SrVSi2O6 (C2/c); r2SCAN with spin–orbit coupling; magnetic anisotropy constant: 0.032 MJ/m³; magnetic anisotropy energy: 0.024 meV per magnetic atom
CaRhPd2In4 (R-3m); r2SCAN; nearest neighbours (Pd–In): 2.76 Å; nearest neighbours (Rh–In): 2.77 Å; nearest neighbours (Ca–In): 3.27 Å